First-principles data

one-shot HSE06 on r2SCAN+rVV10 orbitals and geometries predicts that a free-standing (001) slab of polar orthorhombic (Pca21) HfO₂ with 8 cation layers (polar axis c, in-plane lattice relaxed, with areas as cut, bare, faces named by its polarization as cut) (remark: not checked against measurements; the film left that phase as it relaxed, and what it became depends on the search; the k-mesh can miss a band edge) has an ionisation potential at the positive polar surface of 8.51 eV, an ionisation energy I of the surface with negative bound charge of 8.51 eV, an E_vac − E_CBM at the positive polar face of 2.82 eV, an EA (negative polar face) of 2.82 eV and a computed E_gap (counting any surface states) of 5.69 eV.
r2SCAN+rVV10 gives an M-phase (P21/c) ZrO₂ (010) film with 6 layers of metal ions and vacuum on both sides (with 2 HF taken up on each face per 27 Å² cell) (remark: not checked against measurements; sensitive to the arrangement of H; the k-mesh can miss a band edge) an IP (average of both sides) of 7.69 eV, a mean of the top- and bottom-surface EAs of 3.38 eV and a computed E_gap (counting any surface states) of 4.31 eV.
one-shot HSE06 on r2SCAN+rVV10 orbitals and geometries predicts that an M-phase (P21/c) Hf₀.₅Zr₀.₅O₂ (100) film with 7 layers of metal ions and vacuum on both sides (Hf and Zr in alternate planes, bare) (remark: this method missed its lab check; the k-mesh can miss a band edge) has an ionisation potential from the bulk valence band maximum at the higher-vacuum-level face of 8.56 eV and a bulk-referenced ionization potential on the side with the lower vacuum level of 8.33 eV.